Computed values

Compound  System  Method  Remark  Result
amorphous In-Ga-Zn oxide (In:Ga:Zn = 1:3:2)  nearest metal to an H on metal at an O vacancy holding one H (charge +1)  LAK ΔSCF on r2SCAN geometries  not checked against measurements; a learned potential made the glass; some sites include a lasting rearrangement of the glass  1σ spread of the Ga 2p core-level binding-energy shift over 18 sites where that atom is Ga 0.26 eV
m-hafnium dioxide  complex formed by substitutional aluminum on the hafnium site and substitutional calcium on the hafnium site (AlHf–CaHf), charge -3, atom: O with 1 Al at 1.82 Å, 1 Hf at 2.01 Å and 1 Ca at 2.31 Å, 1.8 Å from the defect  r2SCAN  -  net Bader charge on O in the ground state -1.44 e; defect-induced change in the Bader charge on oxygen -0.15 e